Compound, Space group, Method, Absorption of a small sphere in water (400 to 700 nm) [μm²/μm³], Absorption of a small sphere in water (700 to 1350 nm) [μm²/μm³]
BaNiGe₃, No. 63, r²SCAN, 16, 4.8
PtAg, No. 59, r²SCAN, 22, 3.9
Pd₉PtGa₂, No. 123, r²SCAN, 16, 3.2
Zr₂FeIn, No. 123, r²SCAN, 11, 4.4
Rh₆In₃Sn₂B₂, No. 189, r²SCAN, 16, 6.6
Sc₄Ge₂O, No. 139, r²SCAN, 16, 6.9
SrPd₂Pt, No. 166, r²SCAN, 18, 4.9
ZrZnAl, No. 194, r²SCAN, 14, 5.4
La3Zn3In2, Cmcm, r²SCAN, 18, 4.9
CaY₅As₆, No. 12, r2SCAN+rVV10, 15, 8.4
Sc₄Pd₂Cu, No. 166, r²SCAN, 26, 7.4
La₂Ir₂Si₂C, No. 12, r²SCAN, 14, 4.8
MgIrPdGa, No. 216, r²SCAN, 23, 5.6
Y₂AuGa₃, No. 69, r²SCAN, 18, 6.0
CuPtAsS2, Cmc21, r²SCAN, 13, 3.6
NbPdGa, No. 194, r²SCAN, 14, 4.1
Sr₂Pt₃AgGe₄, No. 115, r²SCAN, 30, 5.4
La2Ni3InGe4, P-4m2, r²SCAN, 15, 6.9
TiVMnCo, No. 99, r²SCAN, 7.0, 3.0
Mg₃Pt₂, No. 164, r²SCAN, 21, 5.4
CaPd6Au2, P42/mnm, r²SCAN, 20, 5.5
Hf3IrAl3Ge2, P-62m, r²SCAN, 11, 4.9
HfTaCAs, No. 187, r²SCAN, 15, 4.2
ScNi₂Si, No. 194, r²SCAN, 18, 7.1